## β-Si₃N₄(101̄0) surface with 4.5 NH₂ groups and 4.5 NH groups per nm², etch step (*N)SiF3 + H2O(g) → *NH + SiF3(OH)(g) (H2O breaking the last Si-N back bond; once the site has reacted with 2 HF; the site also has a dative bond to *NH2), 1.32 nm² surface cell
rev-vdW-DF2//r²SCAN+rVV10 results
remark: r2SCAN+rVV10 missed its lab check on barriers; a higher saddle may lie on the way; the by-product is still bonded
reverse barrier height measured from the adsorbed product state: 1.20 eV
max(E_later − E_earlier) over all pairs of states on the reaction pathway, desorption included: 1.00 eV

## V_Ge close to the interface between pseudomorphic Ge and Si(001), depth 2.2 Å in Ge (interface 1), site coordinated by 4 Ge
HSE06 results
remark: one site in one model; this method missed its lab check
energy of the 0/-1 charge transition level above the valence-band maximum of germanium: 0.04 eV
energy from the 0/-1 defect level up to the conduction band minimum of germanium: 0.41 eV
energy of the 0/-1 charge transition level above the valence-band maximum of silicon: 1.00 eV
energy from the 0/-1 defect level up to the conduction band minimum of silicon: 0.12 eV
energy of the -1/-2 charge transition level above the valence-band maximum of germanium: 0.29 eV
energy from the -1/-2 defect level up to the conduction band minimum of germanium: 0.15 eV

## bixbyite indium(III) oxide in Ia3̄, No. 206, Si-Mo pair (Si_In–Mo_In), charge +2, spin 1, on the In site with 6 O at a mean 2.19 Å and the In site with 6 O at a mean 2.19 Å, about C1 symmetry, nucleus: Mo with 6 O at 1.92 to 2.27 Å, part of the defect and with the most spin
PBEsol on HSE06 geometries results
N↑ − N↓ in the atom's Voronoi cell: 1.174 electrons

## amorphous Al2O3 on amorphous InGaZnO4, Zn atom (bonded to 4 O at 1.98 to 2.17 Å and 1 F at 2.19 Å; bonded to the added F; 7.0 Å into the amorphous InGaZnO4 from the other interface) at an O vacancy with added F (charge +1; 6.3 Å into the amorphous InGaZnO4 from the interface) in a stack
r²SCAN ΔSCF on HSE06 geometries results
remark: atoms' shifts narrowly missed their lab check; one small model of the interface
Zn 2p CLS vs. mean BE inside defect-free a-InGaZnO₄: 0.85 eV

## amorphous InGaZnO4 (cooled at 3 K/ps), O atom (bonded to 2 In and 1 Zn; 2.63 Å from the defect) at an O vacancy with one H 2.3 Å away (charge -1; as H on metal; the missing O was bonded to 2 In and 1 Ga; the metals nearest to the vacant site are Ga at 1.4 Å, In at 1.8 Å, In at 2.2 Å, Ga at 3.3 Å and Zn at 3.5 Å)
LAK on r²SCAN geometries results
remark: such values missed their lab check; a learned potential made the glass; metals trap two of the electrons, and in HSE06 such forms are almost never as stable as charge +1
C_Q(¹⁷O): 4.37 MHz

## amorphous In-Zn oxide (In:Zn = 2:1), In atom (bonded to 6 O; 3.62 Å from the defect) at interstitial H (charge -1; as H on metal; nearest metals In at 1.7 Å, Zn at 1.8 Å, In at 2.1 Å, In at 3.3 Å and In at 3.4 Å)
HSE06 on r²SCAN geometries results
remark: such values missed their lab check, which had only other elements; a learned potential made the glass; usually not the lowest form at this charge; the sign means little, as η is near 1
¹¹⁵In quadrupolar coupling constant C_Q: 237 MHz

## homogeneous gas reaction in which Ni(CO)₃ oxidatively adds PH₃ to afford NiH(PH₂)(CO)₃
ωB97M-V//ωB97X-D3(BJ) results
remark: this method missed its lab check on activation energies; a far lower saddle may exist
298 K enthalpy of the transition structure for elementary step 2 of 2 on the singlet PES relative to infinitely separated reactants: 117.4 kJ/mol

## amorphous In-Ga oxide (In:Ga = 3:1), O vacancy with one H 3.4 Å away (charge 0; as H on metal; the missing O was bonded to 2 In and 1 Ga; the metals nearest to the vacant site are In at 2.0 Å, In at 2.1 Å, In at 3.4 Å, In at 3.5 Å and In at 3.7 Å)
LAK on r²SCAN geometries results
remark: not checked against measurements; a learned potential made the glass; this form is never the stable one in HSE06
rms width of the whole ESR spectrum from In, Ga and H hyperfine coupling: 297.9 mT
rms width of the whole ESR spectrum from In, Ga and H hyperfine coupling with the dominant nucleus omitted: 147.5 mT
spin delocalization (participation ratio, fraction of the ~180-atom cell): 0.039

## (111) surface of iridium with 25% of its fcc hollows occupied by oxygen in a 2×2 superstructure, intact adsorbed CF3, at a coverage of 0.98/nm²
r²SCAN on r²SCAN+rVV10 geometries results
remark: a bond of the surface opens
work function with the adsorbate present: 6.07 eV

## bulk SiGe (F-43m) in which 1.56% of the germanium sites are occupied by magnesium (impurity density 3.7×10²⁰ cm⁻³), non-SOC calculation, ordered alloy host at its undoped r2SCAN lattice constants, periodic neutral impurity array
r2SCAN results
remark: not checked against measurements; its carriers are neither clearly free nor bound
shift of the conduction band minimum on doping, referenced to the host atomic cores: 0.034 eV
retained spectral weight at the conduction band minimum (CBM): 98 %
projection of the CBM state onto Mg: 0.2 %
energy of the minority-spin conduction band edge relative to the majority-spin edge: 0.007 eV

## hexagonal lanthana, Si-Hf pair (Si_La–Hf_La), q = +2, 4-fold coordinated O site, C1 symmetry (nearly Cs)
r2SCAN results
mean separation of the defect's silicon atom from 4 neighbouring oxygen atoms: 1.659 angstrom
net μ_spin: 0 μ_B

## amorphous multicomponent oxide with In, Ga and Zn cations in a mole ratio of 3:1:1, O vacancy holding one H (charge 0; with one electron trapped on metals)
r2SCAN results
remark: not checked against measurements; a learned potential made the glass; such forms are almost never the stable ones; most sites may ionize in a larger cell; some sites aren't minima in HSE06; some sites have a separate and much higher structure than the next lower charge's
mean overall electron spin resonance rms line width due to In, Ga and H hyperfine structure across 12 sites: 303.5 mT
smallest overall electron spin resonance rms line width due to In, Ga and H hyperfine structure among 12 sites: 100.6 mT
greatest overall electron spin resonance rms line width due to In, Ga and H hyperfine structure among 12 sites: 467.0 mT
1σ spread over 12 sites in the rms width of the full EPR spectrum due to In, Ga and H hyperfine splittings: 143.4 mT